First-principles data

ωB97M-V//ωB97X-D3(BJ) run on gaseous ReO2Br, name: bromodioxorhenium finished: Re 5d character of the excess-electron orbital in the relaxed anion = 68 %, O 2p character of the excess-electron orbital in the relaxed anion = 15 %, Br 4p character of the excess-electron orbital in the relaxed anion = 9 %, r_rms (added-electron orbital, anion at its optimized geometry) = 1.5 Å
ωB97M-V//ωB97X-D3(BJ) run on gaseous ReBr5, name: rhenium pentabromide finished: Re 5d character of the excess-electron orbital in the relaxed anion = 55 %, Br 4p character of the excess-electron orbital in the relaxed anion = 44 %, r_rms (added-electron orbital, anion at its optimized geometry) = 2.0 Å